Compound & Symmetry & System & Method & Theoretical band gap [eV] \\
\hline
Mn₂Cu₉Sb & P4/mmm, No. 123 & - & OFR2 & 0.00 \\
Cs2NaCoC6N6 & Fm-3m & +2.4% biaxial strain in the (001) plane & HSE & 6.77 \\